First-principles data

Ni3Ti (#11) | MACE-MPA-0 (machine-learned potential) (remark: without LO-TO splitting) | highest zone-center phonon: 242 cm⁻¹
MnFe2In (P4/mmm) | PET-OMat-S (machine-learned potential) | elastic constant C44: 73.53 GPa | Poisson's ratio (Hill average): 0.308
YIr2GeP (I4mm) | hybrid DFT (HSE06) (remark: without LO-TO splitting) | highest zone-center phonon: 440 cm⁻¹
ScBN2 (#187), lattice parameters set to AlBN2 values | DFT (LDA) | density of states within about 0.4 eV of the Fermi level: 0.567 states/eV per atom
Fe6NO (#148) | hybrid DFT (HSE06) | volume: 11.5 Å³ per atom
PdNiNa2Cs2Se4 (#25) | AM05+U | theoretical smallest direct gap: 1.029 eV
Be3Zn3SeTe5 (P3m1) | DFT (PBEsol) | bulk modulus: 57 GPa
Zn2Hg3STe4 (#160) | PET-OMAD-S (machine-learned potential) | shear modulus (Hill average): 13.50 GPa | Young's modulus (Hill average): 36.82 GPa | elastic constant C11: 60.72 GPa | elastic constant C12: 34.46 GPa | elastic constant C13: 33.61 GPa | elastic constant C33: 85.90 GPa